DFT results

[r2SCAN with semicore states] amorphous InGaZnO4 of low density (5.53 g/cm³), O atom (bonded to 1 Ga and 2 Zn at 1.91 to 1.97 Å), defect-free, quenched sample 2 (remark: such values missed their lab check; a learned potential made the glass): ¹⁷O quadrupolar coupling constant C_Q = -3.37 MHz